DFT results

bare Ru(0001) vs. a-Ta2O5 (4.7 OH/nm²), initial uptake of tricarbonyl(trimethylenemethane)ruthenium after the inhibitor trimethoxy(propyl)silane (100 Pa; a layer with a one-molecule gap in each cell wherever it stays), precursor pressure of 10 Pa
functional: transition-state theory on optB88-vdW//r²SCAN+rVV10 (no better than guessing on published processes)
remark: r2SCAN+rVV10 missed its lab check on sticking probabilities; first steps on ideal surfaces, not a film's selectivity; one patch of a glass that a learned potential made; the limits are for a further step that takes 1 s or no time; the slab has a lower form; this approach missed its lab check on selectivity; uptake on Ru(0001) may be too high; uptake on Ta2O5 may be too high
lower limit of log10 of the uptake-rate ratio Ru(0001)/Ta2O5 at 250 °C: 7.4
log10(uptake rate on Ru(0001) / uptake rate on Ta2O5) at 250 °C, upper limit: 8.5